DFT results

Crystal  Space group  System  Functional  Result  lab value
MgHfBi  I4/mmm  Cd substituting for Mg, 25% Cd  DFT-r2SCAN  unit-cell edge length a 4.424 Å; lattice constant c 14.96 Å; mean distance between the dopant and its 9 nearest neighbours 3.108 Å; change in average atomic volume 0.974 %  -
Chevrel-phase Mo3Te4  -  nitrogen at the tellurium position (N_Te) (3-fold site), substitution level 1/16  DFT-r2SCAN  unit-cell edge length a 10.37 Å; lattice constant c 11.97 Å; mean distance between the dopant and its 3 nearest neighbours 1.934 Å; change in average atomic volume 0.053 %  -
A15 niobium-tin  Pm-3n, No. 223  magnesium at the tin position (Mg_Sn), substitution level 1/8  DFT-PBEsol  unit-cell edge length a 5.255 Å; mean distance between the dopant and its 12 nearest neighbours 2.940 Å; change in average atomic volume -0.197 %  -
MgCd5Te6  R3, No. 146  manganese at the cadmium position (Mn_Cd) (site 1 of 3), substitution level 1/10  DFT-r2SCAN  unit-cell edge length a 7.984 Å; lattice constant c 22.66 Å; mean distance between the dopant and its 4 nearest neighbours 2.752 Å; change in average atomic volume -0.830 %  -
Ca3Ir2Ga  R-3c, No. 167  lithium at the gallium position (Li_Ga), substitution level 1/4  DFT-r2SCAN  unit-cell edge length a 8.350 Å; lattice constant c 14.61 Å; mean distance between the dopant and its 2 nearest neighbours 2.441 Å; change in average atomic volume -0.431 %  -
NiCuAl3  P3m1, No. 156  iron at the nickel position (Fe_Ni), 16.7% Fe-doped  DFT-r2SCAN  unit-cell edge length a 4.062 Å; lattice constant c 4.891 Å; mean distance between the dopant and its 11 nearest neighbours 2.525 Å; change in average atomic volume 0.071 %  -
ZrS2  -  Cl substituting for S in a sheet, 1 in 24  DFT-r2SCAN  unit-cell edge length a 3.684 Å; thickness between the outermost atoms 2.969 Å; mean distance between the dopant and its 3 nearest neighbours 2.732 Å; areal strain based on area per atom -0.442 %  -
Ti4CuGaN2  P-6m2, No. 187  gold at the copper position (Au_Cu), substitution level 1/4  DFT-r2SCAN  unit-cell edge length a 2.987 Å; lattice constant c 13.22 Å; mean distance between the dopant and its 12 nearest neighbours 2.875 Å; change in average atomic volume 0.991 %  -
NiCu  R-3m, No. 166  -  DFT-r2SCAN  unit-cell edge length a 2.488 Å; lattice constant c 24.51 Å  -
FeGe2  I4/mcm  Sb substituting for Ge, 1 in 16  DFT-r2SCAN  unit-cell edge length a 5.982 Å; lattice constant c 4.950 Å; mean distance between the dopant and its 15 nearest neighbours 2.979 Å; change in average atomic volume 2.603 %  -
Fe2RhAu  -  (100) film, thickness ≈ 8 Å, indexed as {110} in the underlying tetragonal cell  DFT-PBEsol  unit-cell edge length a 3.816 Å; length of lattice vector b 7.404 Å; mean nearest-neighbour distance 2.577 Å; thickness between the outermost atoms 5.932 Å  -
Ta4VMo  -  (110) film, about 9 Å thick  DFT-PBEsol  unit-cell edge length a 4.515 Å; length of lattice vector b 9.683 Å; mean nearest-neighbour distance 2.636 Å; thickness between the outermost atoms 6.678 Å  -
Sc4CuC2Sb  P-6m2, No. 187  tin at the antimony position (Sn_Sb), substitution level 1/4  DFT-r2SCAN  unit-cell edge length a 3.395 Å; lattice constant c 13.57 Å; change in average atomic volume 0.336 %  -
Mg4Rh2IrAu  C2/m, No. 12  -  DFT-r2SCAN  unit-cell edge length a 7.627 Å; length of lattice vector b 4.421 Å; lattice constant c 7.614 Å; D_calc 9.481 g cm⁻³; mean nearest-neighbour distance 2.659 Å; mean interatomic distance between rhodium and its 8 nearest neighbouring atoms 2.701 Å  -
BeHg4Se5  I-4, No. 82  phosphorus at the selenium position (P_Se) (next to 4 Hg), 5% P-doped  DFT-r2SCAN  unit-cell edge length a 9.376 Å; lattice constant c 5.968 Å; mean distance between the dopant and its 4 nearest neighbours 2.448 Å; change in average atomic volume -0.725 %  -
hcp Al  P63/mmc  -  DFT-PBEsol  unit-cell edge length a 2.840 Å; lattice constant c 4.673 Å; D_calc 2.746 g cm⁻³; mean nearest-neighbour distance 2.840 Å; mean interatomic distance between aluminum and its 12 nearest neighbouring atoms 2.847 Å  Al (cubic, Fm-3m): density 2.7 g/cm³ (293 K)